PBE0-D3(BJ) run on gaseous Sb(NHtBu)3 finished: shortest centre–ligand Sb–N bond length = 2.010 Å, longest antimony-nitrogen distance from centre to ligand = 2.051 Å, partial charge on the central Sb from IAO population analysis = 1.10 e, atoms-in-molecules (AIM) charge of the central Sb atom = 1.61 e